crystal	system	method	remark	result
the reaction Pt(cod)* → Pt* + cod* on Si-terminated PtSi(011) (axes b < a < c)	cod: 1,5-cyclooctadiene	RPBE//rev-vdW-DF2	this method puts whole depositions too far uphill	reaction energy relative to isolated adsorbed species, without coadsorbate interactions 0.49 eV
clean ruthenium (0001) surface	reaction Hf(NMe2)4 → C8H23HfN4* + H* (by C-H scission; Hf(NMe2)4 = tetrakis(dimethylamido)hafnium) at a full inhibitor layer of butanoic acid (bound by nPrCOOH → C4H7O2* + ½ H2; 6.3 per nm²), less one molecule per cell,, supercell area of 1.57 nm²	rev-vdW-DF2//r2SCAN+rVV10	not checked against measurements; a product has no bond to the surface, and might desorb	ΔE, separated reactants → adsorbed products 0.89 eV
amorphous Al2O3 with 7.2 OH per nm²	reaction Ru(tmm)(CO)3 → Ru(tmm)(CO)2* + CO (Ru(tmm)(CO)3 = tricarbonyl(trimethylenemethane)ruthenium) at a full inhibitor layer of acetylacetone (enol) (bound by Hacac + OH* → C5H7O2* + H2O; 3.6 per nm²), less one molecule per cell,, 1.11 nm² cell	ωB97M-V//r2SCAN+rVV10	not checked against measurements; one patch of a glass that a learned potential made; the slab has a lower form	ΔE, separated reactants → adsorbed products 1.05 eV; reaction energy from the separated reactants to the separated products 1.14 eV
Ta(CH3)2Cl2* → Ta(CH3)Cl2* + CH3* on Al-terminated Al3Ta(110)	-	r2SCAN+rVV10//rev-vdW-DF2	this method puts whole depositions too far uphill	reaction energy relative to isolated adsorbed species, without coadsorbate interactions 0.24 eV